* Ca5Zn4Ga [P4/mmm]: N12 density of states within about 0.2 eV of the Fermi energy 0.643 states/eV per atom
* Hf4SiP [P4/mcc], (101)-oriented surface, 10.1 Å thin film: r²SCAN+SOC (remark: doubtful: it includes the strain energy of another functional's geometry) surface formation energy 2.22 J/m2
* Heusler FeCo2Ga, Au dopant on a Fe site, 1 out of 8: DFT (r2SCAN) (remark: doubtful) net spin magnetisation per cell 39.23 μ_B
* AuCu2InS4 [I-42m]: DFT (PBEsol) (remark: doubtful: the average over energy may be far from the value at the Fermi level itself, and can even change the other way) density of states within about 0.4 eV of the Fermi energy 0.553 states/eV per atom
* Ag2AsS3 [Imm2]: DFT (r2SCAN) V/N 22.6 Å³/atom
* Nb5Cu [P4/mmm], (110)-oriented surface, 9.3 Å thin film: DFT (r2SCAN) calculated VBM–CBM gap 0.00 eV
* Cu2ZnSnSeTe3 [Cm], (010)-oriented surface, 8.5 Å thin film: GAM (remark: doubtful: it includes the strain energy of another functional's geometry) surface formation energy 0.33 J/m2
* Hf3Ni2Si4 [C2/m]: TM calculated VBM–CBM gap 0.00 eV
* LaAg3Sb2 [P-3m1], (10-10)-oriented surface, 4.0 Å thin film: HISS (remark: doubtful) workfunction 3.95 eV
* Li6Ba4TaNbN8 [C2]: hybrid DFT (HSE06) D_calc 5.317 g/cm3, nearest-neighbor distance averaged over all atoms 2.145 Å, unit cell dimension a 11.21 Å, unit cell dimension b 5.638 Å, c-axis length 11.02 Å, conventional-cell β 118.9 degrees
* W2Sn2Te3S5 [P1]: rVV10 (remark: doubtful: the cells may differ in a second way, such as a distortion that only some of them made, so their differences needn't come from the stated change) V/N 25.9 Å³/atom
* Sr2ZnNAs [P21/m]: DFT (r2SCAN) hole effective mass mh* harmonically averaged over directions 0.246 m₀
* CrSbS3 [Pnma], Br substituting for S (next to 2 Cr and 1 Sb), 1 in 24: DFT (LDA) (remark: doubtful: it includes the strain energy of another functional's geometry) substitution energy 0.26 eV
* MgSc2GeO6 [R3], neutral Mg-on-Sc antisite (site 1 of 2), 40-atom cell, from the pure elements: MS2 (remark: doubtful: it includes the strain energy of another functional's geometry) E_f 4.77 eV
* SrCaIn2Al2Se8 [P422]: DFT (r2SCAN) calculated VBM–CBM gap 1.87 eV
* MgGaAlO4 [C2/m], neutral O vacancy (next to 3 Ga and 2 Mg), 42-atom cell: DFT (r2SCAN) calculated largest gap near EF 3.553 eV, calculated energy separation between the highest filled and lowest empty states 3.553 eV
* rock-salt ScN [Fm-3m], Rh dopant on a Sc site, 1 out of 27: DFT (r2SCAN) unit cell dimension a 4.485 Å, avg. dopant–NN distance (6 neighbors) 2.241 Å, ΔV/V (per-atom volumes) -0.838 %
* CaGe2O5 [Pbam], In dopant on a Ge site (6-fold site), 1 out of 8: DFT (r2SCAN) unit cell dimension a 7.388 Å, unit cell dimension b 8.364 Å, c-axis length 5.836 Å, avg. dopant–NN distance (6 neighbors) 2.106 Å, ΔV/V (per-atom volumes) 3.881 %
* IrIn5 [I4/mcm]: DFT (LDA) density of states within about 0.4 eV of the Fermi energy 0.377 states/eV per atom
* Mo2V2S5Se3 [Pm], Nb substituting for V (next to 1 S and 5 Se), 1 in 4: rVV10 substitution energy -0.34 eV
* In2TaNbO8 [P2]: DFT (PBEsol) static dielectric constant κ 19.0
* CdZn2SSe2 [I-4m2], (100) surface, 4.0 Å film: DFT (r2SCAN) conduction band minimum below the vacuum level 3.30 eV
* WRu2Zn [Fm-3m]: PET-OMat-S (machine-learned potential) V/N 14.4 Å³/atom
* pyrite-type MgO2, Pt dopant on a Mg site, 12.5% Pt doping: DFT (r2SCAN) unit cell dimension a 4.886 Å